At the DFT-r2SCAN level, Ga5AlN3As3 (P3m1, no. 156) ((0001) in-plane biaxial strain of -1.2%) shows a strain normal to the (0001) plane of 0.614 %.